{"formula": "an O vacancy with added 2 H near the interface of amorphous ZrO2 on amorphous SiO2", "case": "0.3 Å into the amorphous ZrO2 from interface 1", "xc": "hybrid DFT (HSE06)", "remark": "one site in one model; a lower structure may be missing; not checked against measurements", "EB (positive = exothermic binding) from 2 atomic H, same charge +2 on both sides of the reaction [eV]": 4.84}
{"formula": "Ta", "sg": "Im-3m", "case": "Al on Ta's site at the 1/2⟨111⟩ 71° mixed dislocation, Burgers vector 1/2⟨111⟩, line along ⟨111⟩, glide plane (110), one defect per 8.5 Å of line", "xc": "RPBE on PBEsol geometries", "remark": "the same calculation in r2SCAN missed its lab check", "defect–dislocation binding energy, positive for attraction [eV]": 0.58}
{"formula": "interstitial H in amorphous In-Ga-Mg oxide (In:Ga:Mg = 1:1:1)", "case": "charge +1, as a hydroxyl whose O is bonded to Mg at 2.18 Å, Mg at 2.25 Å, In at 2.26 Å, In at 2.45 Å, with the next O 1.72 Å from H", "xc": "DFT (r2SCAN)", "remark": "a learned potential made the glass; this method's wavenumbers just missed their lab check", "ν_O-H (harmonic) [cm-1]": 3306, "R_O-H [Å]": 0.987, "net atomic charge of H from Bader analysis [e]": 0.60}
{"formula": "diamond cubic Si", "sg": "Fd-3m", "case": "Ga on Si's site next to interstitial Cr, charge 0, spin 5/2, about C3v symmetry, nucleus: Cr with 9 Si at 2.50 to 2.76 Å and 1 Ga at 2.51 Å, part of the defect and with the most spin", "xc": "hybrid DFT (HSE06)", "remark": "transition-metal guests' couplings missed their lab check; the orbital term is left out, and may be large", "⁵³Cr A-tensor principal component of smallest magnitude [MHz]": 17.2, "intermediate-magnitude principal value of the ⁵³Cr hyperfine tensor [MHz]": 17.7, "⁵³Cr hyperfine tensor eigenvalue with the largest absolute value [MHz]": 17.7, "core-polarization contribution to the ⁵³Cr isotropic hyperfine constant [MHz]": 42.6}
{"formula": "a-Hf2Si2O5N2", "case": "reaction Si-O + H2 → Si-H + H-O of one molecule with one Si-O bond, at a 1.66 Å bond chosen as representative, where the Si under attack is bound to 2 O and 2 N and the departing O to 1 Si and 2 Hf, that O having back bonds at 92° and 97° to the bond", "xc": "r²SCAN+rVV10", "remark": "not checked against measurements; a learned potential made the glass; the search is unsure in glasses with a metal", "energy of the molecular precursor state relative to the gas-phase molecule plus the empty glass [eV]": 0.90}
{"formula": "a-In-Zn-O (cation ratio In:Zn = 1:2)", "case": "O atom (neighbours Zn at 1.95 Å (which has 4 O), Zn at 1.96 Å (4 O), In at 2.09 Å (5 O), Zn at 2.14 Å (4 O)), melt-quench model no. 7, without defects, 1 eV smearing, energy calibration from the experimental ZnO peak position", "xc": "r²SCAN with a full core hole", "remark": "not checked against measurements; a learned potential made the glass", "O K-edge σ_abs at peak 1 of 3 [Mb]": 0.90, "σ_peak (O K-edge, 2nd of 3 peaks) [Mb]": 0.90, "σ_abs at the 3rd of 3 O K-edge peaks [Mb]": 0.90}
{"formula": "wz-GaN with a cation-site Cr concentration of 8.33%", "case": "σ = 0, single SQS configuration, Ga44Cr4N48", "xc": "r²SCAN+rVV10", "ECN of Ga": 4.0, "average first-shell bond length of Ga [Å]": 1.945, "ECN of Cr": 4.0, "average first-shell bond length of Cr [Å]": 1.962, "ECN of N": 4.0, "average first-shell bond length of N [Å]": 1.946}
{"formula": "bare cubic TaN(100), distorted", "case": "C atom (bonded to H and 2 C, and to Ta of the surface; C-C 1.38 to 1.46 Å, C-surface Ta 2.74 Å; one of 2 alike) of intact adsorbed CoCp2, coverage 0.65 per nm²", "xc": "r²SCAN+rVV10", "remark": "the thin slab distorts; the surface is metastable, as it has a lower form; partly dissociated, with a bond stretched by over 18%", "bond distance R(C–H) [Å]": 1.08, "vertical position with respect to the top non-H surface atom prior to adsorption [Å]": 1.9}